Computed values

## SnB2O4 (space group Ama2, #40)
r2SCAN results
modulus of rigidity (G): 102 GPa
Young's modulus E: 252 GPa

## LiCaYMg3N4 (space group Pc, #7)
r2SCAN+rVV10 results
modulus of rigidity (G): 93 GPa
Young's modulus E: 222 GPa

## La2CeThN4 (space group P2/m, #10)
r2SCAN results
modulus of rigidity (G): 78 GPa
Young's modulus E: 196 GPa

## MoAlSi (space group Pnma, #62)
r2SCAN results
modulus of rigidity (G): 107 GPa
Young's modulus E: 268 GPa

## Ag3AlSb2S6 (space group R-3)
r2SCAN+rVV10 results
modulus of rigidity (G): 13 GPa
Young's modulus E: 35 GPa

## HfTi5N6 (space group C2/m)
r2SCAN results
modulus of rigidity (G): 188 GPa
Young's modulus E: 462 GPa

## CsTa26Nb4S4 (space group Fmmm)
r2SCAN results
modulus of rigidity (G): 38 GPa
Young's modulus E: 100 GPa

## AgSbTeO6 (space group P-31c, #163)
r2SCAN results
modulus of rigidity (G): 28 GPa
Young's modulus E: 77 GPa

## Ba3SnS5 (space group I4/mcm)
r2SCAN results
modulus of rigidity (G): 23 GPa
Young's modulus E: 57 GPa

## LiBS2 (space group Pna21, #33)
r2SCAN results
modulus of rigidity (G): 42 GPa
Young's modulus E: 105 GPa

## 4H-SrMnO3 (space group P63/mmc, #194)
r2SCAN+U results
modulus of rigidity (G): 82 GPa
Young's modulus E: 205 GPa

## Ba8Ru4TaW3O24 (space group Pm-3m, #221)
r2SCAN results
modulus of rigidity (G): 87 GPa
Young's modulus E: 223 GPa